Simulation summary

Formula & Space group & Method & Mean atomic volume [Å^3/atom] \\
\hline
NaLaTiO4 & P4/nmm & DFT-r2SCAN & 13.2 \\